DFT results

With r2SCAN+rVV10, we obtain for a free-standing (011) film of 8 cation layers cut from polar orthorhombic (Pca21) ZrO2 (polar axis c, in-plane lattice relaxed, with areas as cut, bare, faces named by its polarization as cut) (remark: not checked against measurements; the film left that phase as it relaxed, and what it became depends on the search) a cation Bader charge averaged over cation layer 1 (layer 1 at the positive polar face) of 2.62 e, a cation Bader charge averaged over cation layer 2 (layer 1 at the positive polar face) of 2.64 e, a cation Bader charge averaged over cation layer 3 (layer 1 at the positive polar face) of 2.66 e, a cation Bader charge averaged over cation layer 4 (layer 1 at the positive polar face) of 2.66 e, a cation Bader charge averaged over cation layer 5 (layer 1 at the positive polar face) of 2.66 e and a cation Bader charge averaged over cation layer 6 (layer 1 at the positive polar face) of 2.66 e.

With r2SCAN+rVV10, we obtain for an isolated slab with 8 metal-atom layers built from bulk ferroelectric Pca21 HfO₂ in the (110) orientation (polarization along c, HF adsorbed on both sides, 1 per side per 36 Å² surface cell) (remark: not checked against measurements) a mean QTAIM charge of the cations in cation plane 1 from the surface (top and bottom averaged) of 2.64 e, a mean QTAIM charge of the cations in cation plane 2 from the surface (top and bottom averaged) of 2.66 e, a mean QTAIM charge of the cations in cation plane 3 from the surface (top and bottom averaged) of 2.66 e and a mean QTAIM charge of the cations in cation plane 4 from the surface (top and bottom averaged) of 2.66 e.

With r2SCAN+rVV10, we obtain for an antipolar o-Hf₀.₅Zr₀.₅O₂ (100) film (Pbca, freestanding, 6 cation layers thick) (uncapped, strained -3% along both in-plane axes, Hf and Zr each occupying every other cation plane, face indexed on a 10.0 × 5.2 × 5.1 Å lattice) (remark: not checked against measurements; it may have no barrier to the lower form; only metastable) a mean QTAIM charge of the cations in cation plane 1 from the surface (top and bottom averaged) of 2.59 e, a mean QTAIM charge of the cations in cation plane 2 from the surface (top and bottom averaged) of 2.65 e and a mean QTAIM charge of the cations in cation plane 3 from the surface (top and bottom averaged) of 2.66 e.